hybrid DFT (HSE06) gives a C_O center in α-Al2O3 (No. 167) (spin magnetic moments of 0 and 1 μB in charge states +6 and +5, respectively, metastable in charge state +5) (remark: it has rearranged away from the named sites; one charge is never the lowest (negative U); the same atoms are lower as another defect; an unsure charge correction) an offset ΔQ of the potential energy curve minima for charge states +6 and +5 of 2.80 amu^½ Å and a maximum atomic displacement between charge states +6 and +5 of 0.37 Å.

hybrid DFT (HSE06) predicts that the Lu_Hf-F_O associate in monoclinic HfO2 (No. 14) (O site type: 3 × Hf at mean 2.08 Å, spin polarization 0 μB at q = 0 and 1 μB at q = -1) (remark: depends on the cell's size) has an offset ΔQ of the potential energy curve minima for charge states 0 and -1 of 2.33 amu^½ Å and a maximum atomic displacement between charge states 0 and -1 of 0.19 Å.

HISS predicts that a Cl_C center in 3C-SiC (No. 216) (overall spin moment 0 μB when the defect charge is +3, 1 μB when it is +2) has an offset ΔQ of the potential energy curve minima for charge states +3 and +2 of 0.30 amu^½ Å and a maximum atomic displacement between charge states +3 and +2 of 0.02 Å.

DFT (r2SCAN) predicts that Al on Si's site next to Sn on Si's site in alpha-quartz SiO2 (P3221) (net spin 1 μB at charge 0 and 0 μB at charge -1) (remark: the pair isn't bound at some charges) has an offset ΔQ of the potential energy curve minima for charge states 0 and -1 of 2.14 amu^½ Å and a maximum atomic displacement between charge states 0 and -1 of 0.17 Å.

DD-r²SCAN gives Ga on Hf's site next to a vacancy of O in HfZrO4 (Pc) (on the O site with 2 Hf + 1 Zr neighbours at a mean 2.11 Å, net spin 0 μB at charge -1 and 1 μB at charge -2) an offset ΔQ of the potential energy curve minima for charge states -1 and -2 of 4.77 amu^½ Å and a maximum atomic displacement between charge states -1 and -2 of 0.48 Å.

hybrid DFT (HSE06) gives vanadium (V, which isn't a vacancy) on Al's site in wurtzite AlN (P63mc) (net spin 1 μB at charge +1 and 2 μB at charge 0) an offset ΔQ of the potential energy curve minima for charge states +1 and 0 of 0.87 amu^½ Å and a maximum atomic displacement between charge states +1 and 0 of 0.09 Å.

DFT (r2SCAN) gives Sc on C's site in C (Fd-3m) (net spin 0 μB at charge +1 and 1 μB at charge 0) (remark: the spin is unsure; may be a broken-symmetry spin state) an offset ΔQ of the potential energy curve minima for charge states +1 and 0 of 1.23 amu^½ Å and a maximum atomic displacement between charge states +1 and 0 of 0.17 Å.

DFT (r2SCAN) gives the v_Zn-Sn_Ga associate in monoclinic InGaZnO4 (No. 10) (ordered cation arrangement, net magnetization 1 μB (q = 0), 0 μB (q = -1)) (remark: one charge is never the lowest (negative U)) an offset ΔQ of the potential energy curve minima for charge states 0 and -1 of 0.96 amu^½ Å and a maximum atomic displacement between charge states 0 and -1 of 0.04 Å.